Relaxed structures from a DFT study of the aqueous oxidation of the Si-Si bond of Si(SiH3)3-SiH3 (a cluster model of silicon) by H2O2 with HCl; 3 further explicit waters, its parts already together, one-step oxidation

They can include metastable forms and fragments. Learned potentials proposed many of the starting structures.

The reactants' complex (1 Cl, 21 H, 5 O and 5 Si atoms, singlet), relaxed in B3LYP-D4 in a continuum of water:
32
pbc="F F F"
Si 0.39 -1.949 0.85
Si 2.249 -0.532 0.616
Si 4.109 -1.691 1.45
Si 2.664 -0.051 -1.645
Si 1.987 1.409 1.913
O -2.77 -1.268 -1.842
O -1.727 -0.589 -2.554
Cl -0.417 1.493 -0.691
O -2.519 0.875 1.54
O -3.236 2.655 -1.551
O -4.103 0.531 -0.424
H -0.333 -2.13 -0.435
H -0.566 -1.42 1.858
H 0.826 -3.297 1.309
H 3.918 -2.052 2.882
H 5.344 -0.865 1.349
H 4.339 -2.95 0.688
H 2.848 1.406 -1.869
H 3.926 -0.727 -2.064
H 1.581 -0.55 -2.528
H 0.631 1.499 2.51
H 2.261 2.639 1.127
H 2.965 1.376 3.039
H -2.297 -1.945 -1.319
H -1.351 0.054 -1.888
H -3.874 1.398 -0.935
H -1.725 1.061 0.981
H -2.295 0.074 2.042
H -2.283 2.459 -1.388
H -3.332 2.685 -2.516
H -3.662 -0.205 -0.95
H -3.546 0.609 0.446

The products' complex (1 Cl, 21 H, 5 O and 5 Si atoms, singlet), relaxed in B3LYP-D4 in a continuum of water:
32
pbc="F F F"
Si 0.458 3.374 1.731
Si 0.304 1.776 0.012
Si 0.812 2.832 -2.027
Si 1.876 0.076 0.452
Si -2.584 1.173 -0.96
O -1.363 -2.592 0.323
O -1.273 1.199 0.06
Cl -0.256 -1.283 -2.103
O -1.636 -0.724 2.059
O 1.896 -3.452 -1.376
O 0.564 -4.154 0.872
H 1.831 3.944 1.77
H 0.171 2.751 3.052
H -0.51 4.486 1.524
H -0.141 3.936 -2.32
H 2.172 3.417 -1.87
H 0.828 1.896 -3.179
H 2.851 0.617 1.443
H 1.235 -1.117 1.055
H 2.646 -0.319 -0.753
H -3.21 -0.164 -0.907
H -3.556 2.185 -0.478
H -2.163 1.523 -2.335
H 1.286 -2.733 -1.67
H -1.553 0.068 1.483
H -0.596 -3.23 0.615
H -2.523 -0.672 2.448
H -1.493 -1.874 1.048
H -1.029 -2.117 -0.513
H 2.744 -3.007 -1.218
H 1.051 -3.871 1.661
H 1.158 -3.942 0.101
